Computed values

amorphous InGaZnO4, Ga atom (bonded to 4 O; 3.10 Å from the defect) at an O vacancy holding two H (charge +2; as one H on metal and a hydroxyl; the missing O was bonded to 2 Ga and 1 Zn; nearest metals Ga at 2.0 Å, Zn at 2.1 Å, Ga at 2.5 Å, Ga at 3.1 Å and In at 3.4 Å) by r2SCAN (remark: such values missed their lab check; a learned potential made the glass) => quadrupole coupling C_Q of ⁷¹Ga -16.6 MHz, field-gradient asymmetry η 0.87